CuHfNb2 (P4/mmm) by PBEsol => near-Fermi-level density of states (DOS, window half-width ≈ 0.2 eV) 0.896 states/eV per atom